Formula	Symmetry	System	Method	Remark	Result
amorphous In-Ga-Zn oxide (In:Ga:Zn = 3:1:2)	-	O atom (bonded to 1 In and 2 Zn at 1.90 to 1.99 Å), defect-free, quenched sample 7	r²SCAN with semicore states	such values missed their lab check; a learned potential made the glass	quadrupole coupling C_Q of ¹⁷O 3.71 MHz
interstitial O in a non-crystalline In-Ga-Zn mixed oxide (In:Ga:Zn = 1:3:2 by moles of metal)	-	Fermi level at the CBM, chemical potential set by ½O2, site forming a peroxide-type O–O dimer in the 0 charge state, one atom with bond lengths of 1.87 Å to Ga and 2.06 and 2.44 Å to Zn, the other 1.94 and 1.99 Å to Zn	DD-PBE0	a learned potential made the glass; not checked against measurements, and a related check on crystals missed; a single hole may be bound too weakly; one site in one model	formation energy (charge -1) 0.24 eV
missing oxygen atom in a low-density amorphous InGaZnO4 network of 5.24 g/cm³	-	mean of O bonded to 1 In and 3 Zn	r²SCAN	a learned potential made the glass; not checked against measurements	energy relative to the average O site (charge +2) -0.11 eV
surface reaction AlHI_ads → AlH_ads + I_ads on IrAl(110), Al/Ir termination	-	-	optB88-vdW//rev-vdW-DF2	the same calculation in rev-vdW-DF2 missed its lab check; a bond is so stretched that an adsorbate may be little more than its pieces; the barrier may be far too high, as the path may not begin at the reactant's lowest pose; DFT didn't follow the whole path; the saddle is mainly another motion than the bond's breaking	activation barrier from the adsorbed reactant 0.75 eV
amorphous SiO2 surface bearing 4.1 OH groups per nm²	-	reaction [C2H3O2]* + Hf(MeCp)2Me2 → Me* + [C2H3O2]Hf(MeCp)2Me (Hf(MeCp)2Me2 = dimethylbis(methylcyclopentadienyl)hafnium) at a full inhibitor layer of acetic acid (bound by AcOH + OH* → C2H3O2* + H2O; 3.4 per nm²), supercell area 1.45 nm², p_gas = 10 Pa	transition-state theory on optB88-vdW//r²SCAN+rVV10	not checked against measurements; an unconfirmed saddle; one patch of a glass that a learned potential made; the separated products may be too high; the slab has a lower form; with estimated vibrations	log10 of the net rate per site in s⁻¹, ignoring competing reactions (150 °C) -6.2; log10 of the net rate per site in s⁻¹, ignoring competing reactions (250 °C) -5.5; log10 of the net rate per site in s⁻¹, ignoring competing reactions (350 °C) -4.9
amorphous In-Ga-Zn oxide (In:Ga:Zn = 4:2:3)	-	Zn atom (bonded to 4 O; to 5 O without the defect; 2.83 Å from the defect) at an O vacancy holding one H (charge +1; as H on metal; the missing O was bonded to 1 In, 1 Ga and 2 Zn; nearest metals Ga at 1.7 Å, Zn at 2.1 Å, In at 2.5 Å, Zn at 2.8 Å and Zn at 3.5 Å)	LAK on r²SCAN geometries	such values missed their lab check; a learned potential made the glass; the sign means little, as η is near 1	quadrupole coupling C_Q of ⁶⁷Zn 24.8 MHz
cubic diamond (C)	-	Ti_C defect, charge -1, spin 1/2, about D2d symmetry, nucleus: Ti with 12 C at 1.85 to 2.58 Å, part of the defect and with the most spin	DD-PBE0 on HSE06 geometries	-	net spin on the atom (in its Voronoi cell) 0.708 electrons
the sixth transition state in the aqueous cleavage of the Si-N bond of Si(NH2)3-NH2 (a cluster model of silicon nitride) by HF with acetic acid	-	3 further explicit waters, etchant at 1 mol/L, its parts already together, associative path; at this point: Si-N breaks	B3LYP-D4/C-PCM	-	Si-N distance (bond to the leaving group) 2.849 Å; magnitude of the imaginary frequency 123 cm-1
reaction (CH3)2NNH2* → N(CH3)2* + NH2* on Ru(0001) precovered with 1.9 (EtCp) per nm²	-	cell cross-section 1.59 nm^2	harmonic transition-state theory on RPBE//rev-vdW-DF2	may be too fast, as any rise to the separated fragments isn't counted; the reactant is unbound in this method, so this means little	log10 of the forward rate constant in s⁻¹ (200 °C) 8.9; log10 of the forward rate constant in s⁻¹ (300 °C) 9.7; log10 of the forward rate constant in s⁻¹ (400 °C) 10.2
wurtzite ZnO	P63mc	Sn on Zn's site next to a vacancy of Zn, charge 0, atom: O with 1 Sn at 1.93 Å and 2 Zn at 1.95 Å, 1.9 Å from the defect	r²SCAN	-	Bader charge of O (ground state) -1.23 e; change in the Bader charge of O (from the perfect crystal) 0.04 e
breaking of the Si-O bond in a cluster model of SiO2, Si(OH)F2-OSiH3, on reaction with H3PO4 in the aqueous phase	-	3 extra explicit H2O, [etchant] = 1 M, associative pathway	r²SCAN-D4/SMD//B3LYP-D4	this method missed its lab check; in ωB97M-V/SMD it lies below a neighboring minimum, so is no barrier from that side	Gibbs energy of the second transition state relative to the separated reactants (H transfer, 25 °C) 35.0 kJ/mol
surface reaction CH2OH_ads → CH2_ads + OH_ads on Al3Ta(110), Al termination	-	-	optB88-vdW//rev-vdW-DF2	not checked against measurements	reaction energy (each species adsorbed separately) -1.44 eV
an isolated pair of neutral Ar and Kr atoms	-	lowest electronic state found, head-on collision, by centre-of-mass energy	scalar-relativistic MP2	the same calculation in r2SCAN missed its lab check on noble gases' repulsion below 80 eV	distance of closest approach (at 1 eV) 2.539 Å; distance of closest approach (at 3 eV) 2.224 Å; distance of closest approach (at 10 eV) 1.847 Å; distance of closest approach (at 30 eV) 1.469 Å; distance of closest approach (at 100 eV) 1.084 Å; distance of closest approach (at 300 eV) 0.796 Å
amorphous Al2O3 bearing 7.2 OH groups per square nanometer	-	Ti atom (bonded to 4 I, and to 2 O of the surface) of intact adsorbed TiI4, surface concentration Γ = 0.90 nm⁻²	PBEsol ΔSCF on r²SCAN+rVV10 geometries	not checked against measurements; one small patch, and a learned potential made the glass; the surface is metastable, as it has a lower form; partly dissociated, with a bond stretched by over 18%; a bond of the surface opens; less sure for a transition metal in a compound	core-level Ti 2p3/2 binding-energy shift (relative to Ti bonded to 4 I in gaseous titanium tetraiodide) -1.15 eV
bare Mo(110) slab	-	reaction MoCl5 → MoCl4* + Cl* at a full inhibitor layer of butanal (bound by butanal → C4H7O* + ½ H2; 5.9 per nm²), less one molecule per cell,, simulation cell cross-section 1.54 nm²	r²SCAN+rVV10	not checked against measurements; the inhibitors move aside, over an unknown barrier; the top may be a constrained point on the way into the layer	transition-state energy (relative to the separated reactants) -1.01 eV
gas-phase reaction MoO2(acac)2 + NH3 → MoO2(NH2)(acac) + Hacac	-	acac: acetylacetonato	r²SCAN-D4//PBE0-D3(BJ)	not checked against measurements	reaction enthalpy at 298 K 68.8 kJ/mol
Si(100)-(2×1), with one H on each dimer atom	-	etch step (*Si)2SiF2 + H2O(g) → (*Si)SiF2(OH) + *SiH (H2O breaking the Si-Si back bond; once the site has reacted with 1 HF), 1.18 nm² cell	HSE06-D3(BJ)//r²SCAN+rVV10	not checked against measurements	adsorption energy before reaction (negative if bound) -0.20 eV; reaction energy (from the separated reactants to the product) -0.71 eV
cubic AlNi	Pm-3m	Ga_Ni at the (110) APB, 1/2[1-11] shift, after a sideways translation away from the ideal geometry	RPBE on r²SCAN geometries	not checked against measurements	segregation energy (on the site nearest the fault plane, negative if bound) -0.507 eV
amorphous In-Ga oxide (In:Ga = 1:1)	-	In atom (bonded to 5 O; 3.44 Å from the defect) at an O vacancy holding two H (charge 0; as two H on metals; the missing O was bonded to 1 In and 2 Ga; nearest metals Ga at 1.9 Å, Ga at 2.0 Å, In at 2.2 Å, In at 3.2 Å and Ga at 3.2 Å)	LAK on r²SCAN geometries	such values missed their lab check, which had only other elements; a learned potential made the glass	quadrupole coupling C_Q of ¹¹⁵In -248 MHz
amorphous phase of In-Ga-Zn-O with 1:1:4 cation stoichiometry	-	O atom (bonded to 2 Ga and 2 Zn; 2.60 Å from the defect) at an O vacancy holding one H (charge -1; as H on metal; the missing O was bonded to 1 In, 1 Ga and 2 Zn; nearest metals Zn at 1.6 Å, In at 1.6 Å, Zn at 2.1 Å, Zn at 2.4 Å and Ga at 2.9 Å)	LAK on r²SCAN geometries	such values missed their lab check; a learned potential made the glass; it may ionize in a larger cell; metals trap two of the electrons, and in HSE06 such forms are almost never as stable as charge +1	quadrupole coupling C_Q of ¹⁷O 3.25 MHz
wurtzite AlN	P63mc	B on Al's site next to C on N's site, in its lowest form at each charge	HSE06	not checked against measurements	change in formation energy at a hydrostatic volume change of -1.5% (charge 0) -132 meV; change in formation energy at a hydrostatic volume change of +1.5% (charge 0) 126 meV; change in formation energy at +2% biaxial strain in the (001) plane (charge 0) 156 meV; change in formation energy at -1% strain under uniaxial stress along [100] in the most favourable orientation (charge 0) -42 meV; change in formation energy at +1% strain under uniaxial stress along [100] in the most favourable orientation (charge 0) 23 meV
amorphous phase of In-Ga-Zn-O with 2:2:1 cation stoichiometry	-	O atom (bonded to 2 Ga and 1 Zn at 1.85 to 1.94 Å), defect-free, melt-quenched sample 8	r²SCAN	such values missed their lab check; a learned potential made the glass	quadrupole coupling C_Q of ¹⁷O 6.19 MHz; field-gradient asymmetry η 0.51
Sr3Ti2O7 in the Ruddlesden-Popper structure	-	(001) film at -2% biaxial strain, space group Ccce	HSE06 on r²SCAN+rVV10 geometries	not checked against measurements	calculated band gap 3.65 eV
Nb-doped polar orthorhombic (Pca2_1) Hf0.5Zr0.5O2 with Nb on 12.5% of the cation sites and compensating vacancies on 3.12% of the cation sites	-	zero stress, single Zr14Hf13Nb4O64 SQS cell, homogeneous polarization switching with polar and spacer layers interchanged	LDA	the same calculation in r2SCAN+rVV10 missed its lab check; real films switch at far lower fields	intrinsic coercive field from the path's steepest slope (forward) 14.8 MV/cm; intrinsic coercive field from the path's steepest slope (backward) 11.5 MV/cm